Computed values

According to r2SCAN-D4//PBE0-D3(BJ), the gas-phase reaction AlH(CH3)Cl → Al(CH2)Cl + H2 (remark: the same calculation in ωB97M-V missed its lab check on main-group barriers; the saddle lies below the separated products) has an Eyring activation enthalpy at 298 K (single step) of 290.7 kJ/mol.
At the ωB97X-D3(BJ) level, gaseous BF⁺ (doublet, cation of: boron monofluoride) shows a zero-point energy correction of 0.105 eV and a harmonic wavenumber (ωe) of 1700 cm-1.
At the ωB97M-V//ωB97X-D3(BJ) level, the electron-induced heterolytic cleavage CF3I → CF3⁺ + I⁻ in the gas phase (remark: not checked against measurements) shows a thermochemical threshold at 0 K of 8.26 eV.
According to r2SCAN, a Ga atom (neighbours O at 1.81, 1.83 and 1.87 Å; nearest metal Zn at 2.77 Å; 1.87 Å from the defect) with the most spin in its sphere at an O vacancy (charge +1; the missing O was bonded to 1 In, 1 Ga and 2 Zn; nearest metals Ga at 1.9 Å, Zn at 1.9 Å, In at 2.1 Å, Zn at 2.4 Å and In at 3.3 Å) in amorphous indium gallium zinc oxide with an atomic ratio of In:Ga:Zn = 1:1:2 (remark: a learned potential made the glass; it may ionize in a larger cell; this form is never the stable one in HSE06) has a s-orbital spin population in the atom's PAW sphere of 0.053 electrons, a spin-up minus spin-down p occupancy of the atom's PAW sphere of 0.075 electrons and a spin-up minus spin-down d occupation in the atom's PAW sphere of 0.013 electrons.
At the PBEsol level, the Y adatom on the Si-terminated YSi(110) surface (CrB structure) (bulk-terminated, minimum-surface-energy termination) (remark: the same calculation in r2SCAN missed its lab check on pure metals' adatoms; uses lower magnetic states in which it wasn't relaxed; this ideal face wouldn't be stable in equilibrium) shows a migration energy barrier in the [001] direction of 1.09 eV and a migration barrier across [001] of 1.33 eV.
At the PBE0-D3(BJ)//ωB97X-D3(BJ) level, the gas-phase reaction Si(OCH3)3(CH2CH2CH3) + cyclo[OSiH2OSiH2OSiH2OSiH2] → Si(OCH3)2(CH2CH2CH3)(OSiH2OSiH2OSiH2OSiH2OCH3) (second reactant: a molecular model of a siloxane ring of four Si; surface modeled: silica) (remark: not checked against measurements) shows a ΔH‡(298 K) relative to separated reactants on the singlet surface of 74.3 kJ/mol.
According to r2SCAN + Boltzmann transport with a constant mean free path, B2 ScIr [Pm-3m] (r2SCAN structure) (remark: this method missed its lab check; the bands' parts of the mean Hall coefficient nearly cancel, so unequal scattering could change even its sign) has an apparent carrier concentration from the magnitude of the mean Hall coefficient at 295 K of 3.74 ×10²² cm⁻³ and a Hall mobility at 295 K normalized to a 1 nm mean free path of 0.561 cm²/(V s).
According to rev-vdW-DF2, Ru(CH3CH)/Ru(10-11) has a Bader charge on the adsorbate (net) of -0.24 e, a work function change upon adsorption at one adsorbate per 0.93 nm² of -0.73 eV and a maximum harmonic vibrational wavenumber of the adsorbate of 3001 cm-1.
According to transition-state theory on RPBE//r2SCAN+rVV10, the reaction N-SiCl3* + H → N-SiCl2* + HCl (ligand's removal by a hydrogen atom; following N-H* + SiCl4 → N-SiCl3* + HCl; the grafted Si is bonded to one NH of the surface) on β-Si3N4(0001) with 6.0 NH2 and 6.0 NH per nm² (1.50 nm² cell) (remark: not checked against measurements; a lower path may exist) has a log10 of the reaction rate per free site in s⁻¹ from the gas at 1 Torr and 100 °C of -1.1, a log10 of the reaction rate per free site in s⁻¹ from the gas at 1 Torr and 200 °C of 0.3, a log10 of the reaction rate per free site in s⁻¹ from the gas at 1 Torr and 300 °C of 1.2 and a log10 of the reaction rate per free site in s⁻¹ from the gas at 1 Torr and 400 °C of 1.9.
According to r2SCAN, interstitial Ru in amorphous TiO2 (defect charge 0, ensemble average over cells) (remark: not checked against measurements; a learned potential made the glass; a saddle is unconfirmed) has a migration barrier over 10 Å from the lowest-energy site of 2.13 eV.
At the RPBE//r2SCAN+rVV10 level, the removal of one surface atom as ZnF2(g) on initially bare wurtzite ZnO(10-10), after replacing 1.5 O per nm² by 2 F each (1.34 nm² cell) (remark: not checked against measurements; an upper bound) shows an energy required for removal at the least strongly held site found, any ligands being taken from the surface of 2.14 eV.
According to r2SCAN+rVV10, a 5-layer stack of WSe2 in AbA CaC AbA BcB CbC stacking (sites labeled bottom to top, uppercase for anions and lowercase for cations) has an interlayer spacing between layers 1 and 2 from the bottom (nearest atomic planes) of 3.280 angstrom, an interlayer spacing between layers 2 and 3 from the bottom (nearest atomic planes) of 3.272 angstrom, an interlayer spacing between layers 3 and 4 from the bottom (nearest atomic planes) of 3.271 angstrom and an interlayer spacing between layers 4 and 5 from the bottom (nearest atomic planes) of 3.265 angstrom.
According to ωB97M-V//ωB97X-D3(BJ), the gas-phase ion-pair formation e⁻ + Ru(acac)(cod) → Ru(acac)⁻ + cod⁺ + e⁻ (acac: acetylacetonato, cod: 1,5-cyclooctadiene) (remark: not checked against measurements) has a thermochemical threshold at 0 K of 11.68 eV.
At the PBE0-D3(BJ)/SMD//B3LYP-D4 with 12 explicit outer waters level, the aqueous half-reaction [RuO2F2(H2O)2] + 2 e⁻ ⇌ [RuF2(OH)4]²⁻ (remark: the method's mean absolute error on like measurements is 0.19 V) shows a standard reduction potential vs. SHE of 1.02 V.
At the r2SCAN+rVV10 level, a 4-atom Ag cluster on a single sheet of h-BN (most stable isomer not lying flat on the surface) shows a d_min(Ag-Ag) in the cluster of 2.57 angstrom, a d_min to surface N of 2.38 angstrom, a Bader charge transfer from the cluster to the support (positive when the cluster loses electrons) of -0.01 e, a μ_spin(cluster), Hirshfeld of 0.0 μB and an adhesion energy relative to the free cluster frozen in its supported geometry (positive = bound) of 0.90 eV.
At the B2GP-PLYP-D3(BJ)//ωB97X-D3(BJ) level, gas-phase dissociative attachment (e + SnH2(PH3) → H + SnH(PH3)⁻, anion made up of weakly associated fragments) (remark: not checked against measurements; a ground state's spin is unsure) shows a thermochemical threshold at 0 K of 1.97 eV.
At the LAK on r2SCAN geometries level, an O atom (bonded to 2 In and 1 Zn; 3.97 Å from the defect) at interstitial H (charge +1; as a hydroxyl; nearest metals Zn at 2.5 Å, In at 2.7 Å, Ga at 2.8 Å, Ga at 3.0 Å and In at 3.1 Å) in amorphous indium gallium zinc oxide with an atomic ratio of In:Ga:Zn = 3:1:2 (remark: such values missed their lab check; a learned potential made the glass; the structure isn't a minimum in HSE06) shows a C_Q(¹⁷O) of 5.31 MHz.
According to HSE06, beryllium-site tantalum in wurtzite BeO [#186] (remark: spin-orbit coupling matters here, and is left out; less sure for a partly filled d or f shell; the host's gap may be too narrow) has an acceptor ionization energy (−/0) of 7.40 eV and an Ec − ε(−/0) of 2.17 eV.
At the ωB97M-V//ωB97X-D3(BJ) level, the gas-phase dissociative electron attachment e⁻ + Si(NEtMe)(OMe)3 → Si(OMe)3 + NEtMe⁻ (remark: not checked against measurements) shows a thermochemical threshold at 0 K of 3.87 eV.
At the TASK on r2SCAN geometries level, R3m InGaZnO4 with 25% of the Zn atoms replaced by Nb (3.1×10²¹ cm⁻³) (non-SOC calculation, crystal with distinct Ga and Zn layers, ordered array of charge-neutral dopants, undoped lattice constants from r2SCAN) (remark: not checked against measurements; the valence band edge is ill-defined) shows a shift on doping of the fourth-lowest level into which the valence band edge splits (majority spin) of -0.558 eV, a spectral weight of the fourth-lowest level into which the valence band edge splits (majority spin) of 35 %, a shift on doping of the fifth-lowest level into which the valence band edge splits (majority spin) of 5.450 eV and a spectral weight of the fifth-lowest level into which the valence band edge splits (majority spin) of 16 %.
According to RPBE, Mg solute at the Σ3 (112)[1-10] STGB in fcc Rh (1 solute atom per 0.71 nm²) (remark: only its sign in r2SCAN was checked against measurements) has a solute-induced change in the work of separation per solute atom in the Rice-Wang model, solute staying where cleavage leaves it (negative = embrittling) of -0.13 eV.
At the LC-ωPBE level, an N-Ga3 dangling bond near the polar GaN/Si3N4 interfaces (0.9 Å into the GaN from interface 2, the N face, (000-1), of GaN against Si3N4, total charge 0, reaction: N• + H2 → N-H + H) (remark: one path at one site in one model; the released atom ends up bonded, not free; an end point may not be fully relaxed; more than one step, with one saddle converged; not checked against measurements) shows a forward reaction barrier of 0.38 eV.
At the r2SCAN+rVV10 level, the reaction Y-O + HF → Y-F + H-O of one molecule with one Y-O bond in amorphous Y2Si2O7 (at one 2.26 Å bond picked for a low transition state and for a low product, with the attacked Y bonded to 8 O, and the leaving O to 1 Si and 2 Y at angles of 98° and 141° to the bond, in the product) (remark: a learned potential made the glass; other bonds change too; the molecule falls apart with no barrier; the attacked bond doesn't fully break) shows a r(Y_attacked–O_leaving) of 2.47 angstrom, a distance between the attacked Y and the F of the molecule of 2.16 angstrom, a F–H distance (F from the molecule, H the transferred atom) of 3.28 angstrom and a r(leaving O···transferred H) of 1.00 angstrom.
According to r2SCAN on r2SCAN+rVV10 geometries, a surface O atom (bonded to 2 Zr, and to Si of the adsorbate; 0.1 Å above the adsorbate-free surface's top heavy atom) beside reacted SiH2Cl2 (split into ClH2Si (on O and Zr) and Cl (on Zr)) on bare monoclinic ZrO2(-111) (coverage 0.75 per nm²) (remark: other products may be lower) has a Bader charge on O in the ground state of -1.52 e and a Q_Bader of O (final state, incl. core-hole charge) of -0.90 e.
According to rev-vdW-DF2//r2SCAN+rVV10, the reaction Al* + 3 F* + Al(CH3)3(g) → Al vacancy + AlF2(CH3)(g) + AlF(CH3)2(g) at a top Al atom (originally bonded to 3 O and 3 F) on (0001) surface of fluorinated α-Al2O3, 15.3 F atoms/nm² (cell area 1.37 nm²) (remark: r2SCAN+rVV10 missed its lab check on which materials etch) has a ΔE_rxn per atom removed (overall reaction) of 3.57 eV.
At the B2GP-PLYP-D3(BJ)//ωB97X-D3(BJ) level, gaseous [AlBr3]2 (name: aluminium tribromide dimer) shows a first vertical ionization energy of 10.70 eV and an ionization energy (adiabatic) of 9.59 eV.
At the HSE06 level, hafnium-site tantalum in monoclinic HfO2 [#14] (charge-state-specific ground-state geometry) (remark: the supercell may bias an open shell's anisotropy; not checked against measurements) shows a dE_f/dε for biaxial strain in the (001) plane, tension positive, q = 0 of 45 meV/% and a strain coefficient of the formation energy for uniaxial stress along [100], tension positive, charge state q = 0 of 8 meV/%.
According to transition-state theory on r2SCAN+rVV10, the reaction O-H* + MoO2Cl2 → O-MoO2Cl* + HCl at a full inhibitor layer of ethanol (bound by EtOH + OH* → C2H5O* + H2O; 3.4 per nm²), less one molecule per cell, on native oxide of tungsten, modeled as amorphous WO3 with 4.1 OH per nm² (surface cell area 1.46 nm², p = 10 Pa) (remark: not checked against measurements; from a constrained structure, not a true saddle; one patch of a glass that a learned potential made; with estimated vibrations) has an Arrhenius activation energy for reaction from the adsorbed state (400 °C) of 0.62 eV, a log10 of the forward prefactor in s⁻¹ at 400 °C, with the adsorbed state as the initial state of 13.2, a log10 of the surface reaction rate constant relative to the adsorbed state, k in s⁻¹, T = 400 °C of 8.6, a log10 of the reverse rate constant in s⁻¹ at 400 °C of 10.3 and a log10 of the reactive sticking coefficient at 400 °C of -3.9.
At the HSE06 on r2SCAN geometries level, an O atom (bonded to 1 In and 3 Zn; 3.02 Å from the defect) at an O vacancy holding one H (charge -1; as H on metal; the missing O was bonded to 1 Ga and 2 Zn; nearest metals Ga at 1.8 Å, Zn at 2.3 Å, Zn at 2.7 Å, In at 3.1 Å and Ga at 3.8 Å) in InGaZnO4 in a low-density amorphous state at 4.75 g/cm³ (remark: such values missed their lab check; a learned potential made the glass; metals trap two of the electrons, and in HSE06 such forms are almost never as stable as charge +1) shows a C_Q(¹⁷O) of -2.15 MHz.
At the LAK on r2SCAN geometries level, an O atom (bonded to 2 Ga and 1 Zn; 2.99 Å from the defect) at interstitial H (charge -1; as H on metal; nearest metals In at 1.8 Å, Ga at 1.9 Å, Zn at 3.3 Å, In at 3.4 Å and In at 3.4 Å) in amorphous indium gallium zinc oxide with an atomic ratio of In:Ga:Zn = 2:2:1 (remark: such values missed their lab check; a learned potential made the glass; usually not the lowest form at this charge; includes a lasting rearrangement of the glass) shows a C_Q(¹⁷O) of 4.90 MHz.
According to r2SCAN with semicore states, an In atom (bonded to 5 O at 2.04 to 2.32 Å) in amorphous In-Zn oxide (In:Zn = 5:1) (defect-free, quenched sample 2) (remark: such values missed their lab check, which had only other elements; a learned potential made the glass) has a ¹¹⁵In quadrupolar coupling constant C_Q of 187 MHz.
According to HSE06 on r2SCAN geometries, an In atom (bonded to 5 O; 3.97 Å from the defect) at an O vacancy holding two H (charge +2; as one H on metal and a hydroxyl; the missing O was bonded to 3 In; nearest metals In at 2.0 Å, In at 2.3 Å, In at 2.6 Å, In at 2.9 Å and In at 3.3 Å) in amorphous indium gallium zinc oxide with an atomic ratio of In:Ga:Zn = 5:1:6 (remark: such values missed their lab check, which had only other elements; a learned potential made the glass) has a ¹¹⁵In quadrupolar coupling constant C_Q of 169 MHz.